Computed values

compound & system & theory & remark & m$_{spin}$(coated FM slab) − m$_{spin}$(uncoated FM slab) [μB per molecule] \\
\hline
bare Co(0001) surface & ordered monolayer of the phosphonic acid C8H19O3P (R-PO(OH)2 → RPO3H* + ½ H2, R = octyl), 4.76 molecules per nm², 1 per cell & r²SCAN+rVV10 on rev-vdW-DF2 geometries & not checked against measurements; uncertain by about 0.2 μB & 0.3 \\